AuVS$_{2}$ [R$\bar{3}$m], at 15 gigapascals
functional: AM05
electronic density of states near the Fermi level (within about 0.2 eV): 0.393 states/eV per atom
Fermi-surface average of v$_{F}$: 4.015 10⁵ m/s

Y$_{2}$Sn [P4/nmm]
functional: rMS-RPBEl
electronic density of states near the Fermi level (within about 0.2 eV): 0.692 states/eV per atom

LaCuGe [P-6m2], -0.75% biaxial strain in the (0001) plane
functional: vdW-DF3-opt1
electronic density of states near the Fermi level (within about 0.2 eV): 0.672 states/eV per atom
Fermi-surface average of v$_{F}$: 2.657 10⁵ m/s
strain energy: 1.920 meV per atom
half-trace of the in-plane stress tensor (compression negative): -1.460 GPa

TaFeNi$_{2}$ [I4/mmm]
functional: DFT-r2SCAN
electronic density of states near the Fermi level (within about 0.2 eV): 0.582 states/eV per atom
Fermi-surface average of v$_{F}$: 3.581 10⁵ m/s
spin polarization near the Fermi level: -47.43 %
maximum local spin moment: 2.413 μB
relative energy vs. the Amm2 polymorph: -34.08 meV per atom

ZrTiPd2Cu2Al2 [P-4m2], +0.75% uniaxial strain along [001]
functional: DFT-PBEsol
electronic density of states near the Fermi level (within about 0.2 eV): 0.462 states/eV per atom
strain energy: 0.187 meV per atom
uniaxial stress (+ tensile, − compressive): 0.529 GPa

Ba$_{2}$Zn$_{2}$Pb [C2/c]
functional: DFT-PBEsol
electronic density of states near the Fermi level (within about 0.2 eV): 0.685 states/eV per atom
modulus of rigidity (Hill average): 13.63 GPa
isotropic Young's modulus in the Voigt–Reuss–Hill (VRH) scheme: 35.57 GPa
ν (Hill average): 0.305
longitudinal sound velocity v$_{l}$ (polycrystalline): 2.684 km s⁻¹
polycrystalline transverse sound velocity: 1.421 km s⁻¹

La$_{4}$GeSi$_{3}$ [Pmm2], under biaxial strain of +1.5% in the (001) plane
functional: MGGAC
electronic density of states near the Fermi level (within about 0.2 eV): 0.816 states/eV per atom

A15 Cr$_{3}$Pt [Pm$\bar{3}$n], under biaxial strain of +1.5% in the (111) plane
functional: r2SCAN-L
electronic density of states near the Fermi level (within about 0.2 eV): 1.530 states/eV per atom
strain energy: 3.699 meV per atom
half-trace of the in-plane stress tensor (compression negative): 3.312 GPa

LaFe2Sn [P63/mmc]
functional: DFT-HSE06
electronic density of states near the Fermi level (within about 0.2 eV): 0.354 states/eV per atom
spin polarization near the Fermi level: -37.29 %
maximum local spin moment: 2.827 μB

NiMoCl$_{6}$ [R$\bar{3}$]
functional: vdW-DF2
electronic density of states near the Fermi level (within about 0.2 eV): 0.497 states/eV per atom
maximum local spin moment: 1.434 μB

MnNi$_{3}$S$_{4}$ [P$\bar{4}$3m], in the unit cell of ZnNi$_{3}$S$_{4}$
functional: DFT-HSE06
electronic density of states near the Fermi level (within about 0.2 eV): 0.326 states/eV per atom

Ti$_{2}$FeCo [P4/mmm], in the unit cell of Ti$_{2}$FeIr
functional: DFT-PBEsol
electronic density of states near the Fermi level (within about 0.2 eV): 0.740 states/eV per atom
Fermi-surface average of v$_{F}$: 2.924 10⁵ m/s
spin polarization near the Fermi level: 44.25 %
maximum local spin moment: 0.865 μB
magneto-crystalline anisotropy energy per atom (positive values indicate an easy axis): -0.001 meV per atom
K$_{MCA}$ (> 0 for an easy axis): -0.010 MJ/m³

Au$_{3}$Cu [Pm$\bar{3}$m], under biaxial strain of +1% in the (111) plane
functional: TM
remark: doubtful
electronic density of states near the Fermi level (within about 0.2 eV): 0.315 states/eV per atom
Fermi-surface average of v$_{F}$: 8.765 10⁵ m/s

MgPd$_{3}$Cu$_{2}$ [P$\bar{3}$m1], under biaxial strain of +1.5% in the (10$\bar{1}$0) plane
functional: rSCAN
electronic density of states near the Fermi level (within about 0.2 eV): 0.205 states/eV per atom
strain energy: 3.998 meV per atom
half-trace of the in-plane stress tensor (compression negative): 3.121 GPa

NbMo$_{5}$Ir$_{2}$ [P$\bar{4}$m2]
functional: DFT (LDA)
electronic density of states near the Fermi level (within about 0.2 eV): 1.158 states/eV per atom

MgZrCu4 [F-43m]
functional: DFT-HSE06
electronic density of states near the Fermi level (within about 0.2 eV): 0.315 states/eV per atom

CoNi$_{3}$Se$_{4}$ [P$\bar{4}$3m], under biaxial strain of -1.5% in the (110) plane
functional: BLYP
electronic density of states near the Fermi level (within about 0.2 eV): 0.766 states/eV per atom
spin polarization near the Fermi level: 32.59 %
maximum local spin moment: 1.001 μB

RhAgCu$_{2}$ [Pmm2]
functional: optB88-vdW
electronic density of states near the Fermi level (within about 0.2 eV): 0.704 states/eV per atom

Y$_{3}$Ni$_{2}$MnAl$_{3}$ [P$\bar{6}$2m], under biaxial strain of -1.5% in the (0001) plane
functional: DFT-r2SCAN
electronic density of states near the Fermi level (within about 0.2 eV): 0.615 states/eV per atom
spin polarization near the Fermi level: 15.25 %
maximum local spin moment: 3.189 μB

MnCoPd$_{2}$Ni$_{2}$ [P2/m], +1.5% strain along the [010] axis, no transverse cell relaxation
functional: DFT-r2SCAN
electronic density of states near the Fermi level (within about 0.2 eV): 0.684 states/eV per atom
spin polarization near the Fermi level: -57.17 %
maximum local spin moment: 3.761 μB
strain energy: 2.334 meV per atom
uniaxial stress (+ tensile, − compressive): 3.365 GPa

Nb$_{3}$CrC$_{3}$ [R3m], under biaxial strain of +0.75% in the (0001) plane
functional: r2SCAN-L
electronic density of states near the Fermi level (within about 0.2 eV): 0.331 states/eV per atom

UBiTe [P4/nmm]
functional: PBEsol+SOC
electronic density of states near the Fermi level (within about 0.2 eV): 1.791 states/eV per atom
maximum local spin moment: 2.086 μB
largest magnitude of the atomic orbital moment μ$_{L}$: 3.185 μB

ZrV$_{2}$S [Cmcm], in the unit cell of ZrTi$_{2}$S
functional: DFT-PBEsol
electronic density of states near the Fermi level (within about 0.2 eV): 0.628 states/eV per atom
modulus of rigidity (Hill average): 78.91 GPa
isotropic Young's modulus in the Voigt–Reuss–Hill (VRH) scheme: 192.4 GPa
ν (Hill average): 0.219
longitudinal sound velocity v$_{l}$ (polycrystalline): 6.101 km s⁻¹
polycrystalline transverse sound velocity: 3.658 km s⁻¹

Re$_{3}$Se$_{2}$Te$_{4}$ [P$\bar{6}$m2], in the unit cell of W$_{3}$Se$_{2}$Te$_{4}$
functional: r2SCAN+SOC
electronic density of states near the Fermi level (within about 0.2 eV): 0.914 states/eV per atom

WRe2S6 [P-6m2]
functional: DFT-r2SCAN
electronic density of states near the Fermi level (within about 0.2 eV): 0.691 states/eV per atom

L12 uranium trialuminide, +0.75% uniaxial strain parallel to [001]
functional: DFT-r2SCAN
remark: not the ground state
electronic density of states near the Fermi level (within about 0.2 eV): 0.655 states/eV per atom
spin polarization near the Fermi level: 39.51 %
maximum local spin moment: 2.237 μB
strain energy: 0.485 meV per atom
uniaxial stress (+ tensile, − compressive): 1.100 GPa

B1 scandium monoselenide, under biaxial strain of -4.5% in the (111) plane
functional: rSCAN
electronic density of states near the Fermi level (within about 0.2 eV): 0.541 states/eV per atom
Fermi-surface average of v$_{F}$: 6.646 10⁵ m/s
strain energy: 30.07 meV per atom
half-trace of the in-plane stress tensor (compression negative): -5.373 GPa

TaNbRh$_{6}$ [P4/mmm], under biaxial strain of -1.5% in the (001) plane
functional: DFT-HSE06
electronic density of states near the Fermi level (within about 0.2 eV): 0.334 states/eV per atom

SrAg$_{2}$Sn$_{3}$ [P6/mmm]
functional: DFT-r2SCAN
electronic density of states near the Fermi level (within about 0.2 eV): 0.326 states/eV per atom

rock-salt YTe [Fm-3m]
functional: DFT (LDA)
electronic density of states near the Fermi level (within about 0.2 eV): 0.521 states/eV per atom
Fermi-surface average of v$_{F}$: 8.496 10⁵ m/s

BaCdPt [P4/nmm]
functional: AM05
electronic density of states near the Fermi level (within about 0.2 eV): 0.319 states/eV per atom

Y$_{5}$C [R$\bar{3}$m], +1.2% uniaxial strain parallel to [1$\bar{1}$00]
functional: DFT-r2SCAN
electronic density of states near the Fermi level (within about 0.2 eV): 1.149 states/eV per atom
strain energy: 1.046 meV per atom
uniaxial stress (+ tensile, − compressive): 0.969 GPa